According to vdW-DF2, LaPd4In2 (I4/mmm) has an energy of formation of -0.64 eV per atom.